DFT results

a test of r2SCAN+U's magnetic order (no splitting calculated) predicts that Ba3 Cr1 O6 (space group Cmc2_1) (remark: not an altermagnet) has an average altermagnetic splitting ⟨ΔE⟩ from HSE06 of 0.000 eV.
a test of r2SCAN's magnetic order (no splitting calculated) gives Fe1 Mn2 O6 Sb1 (space group Pc) (remark: not an altermagnet) an average altermagnetic splitting ⟨ΔE⟩ from HSE06 of 0.000 eV.
a test of r2SCAN's magnetic order (no splitting calculated) gives tetragonal Sr2NiWO6 (remark: not an altermagnet) an average altermagnetic splitting ⟨ΔE⟩ from HSE06 of 0.000 eV.
a test of r2SCAN+U's magnetic order (no splitting calculated) gives Ni2 O9 V4 (space group Cc) (remark: not an altermagnet) an average altermagnetic splitting ⟨ΔE⟩ from HSE06 of 0.000 eV.
a test of r2SCAN+U's magnetic order (no splitting calculated) gives F6 Mn2 Sr1 (space group Pbcn) (remark: not an altermagnet, but too close in energy to one to be ranked) an average altermagnetic splitting ⟨ΔE⟩ from HSE06 of 0.000 eV.